r²SCAN gives monoclinic vanadium manganese iron phosphide (VMn2FeP4) (Cc) an energy of formation of -0.56 eV/atom.
r²SCAN gives orthorhombic strontium tin sulfide (Sr2SnS4) (Ama2) an energy of formation of -1.63 eV/atom.
r2SCAN+rVV10 gives monoclinic Zn3Se3·8H2O (P21) an energy of formation of -0.99 eV/atom.
r²SCAN predicts that tetragonal iron rhodium nitride (Fe7RhN) (P4/mmm) has an energy of formation of -0.07 eV/atom.
HSEsol gives Rb2TiTeS2 (C2/m) an energy of formation of -1.34 eV/atom.
GGA-PBE gives trigonal cesium molybdenum fluoride (Cs2MoF6) (P-3m1) an energy of formation of -2.71 eV/atom.
HSE06 predicts that ZnAlPSe (Pmc21) has an energy of formation of -0.76 eV/atom.
r2SCAN+rVV10 gives monoclinic MgSbS2Br (C2/m) an energy of formation of -1.04 eV/atom.